When monoclinic NaO6VWY in P21 is calculated with r2SCANh, the calculated smallest direct gap is 1.59 eV, the calculated band-gap energy (incl. SOC) is 1.43 eV, the mass density is 6.42 g/cm3 and the E_compound − E_competing phases is 13 meV atom⁻¹.